First-principles data

S substituting for Co at the Σ5 (310)[001] symmetric tilt grain boundary in fluorite CoSi2, substituting on the most open Co site, one solute atom per 0.89 nm²; r2SCAN (remark: not checked against measurements; a lower, rearranged form isn't counted; the solute relaxes over 1 Å off that site); impurity segregation energy with respect to a substitutional lattice site in bulk CoSi2 (negative if bound): 0.03 eV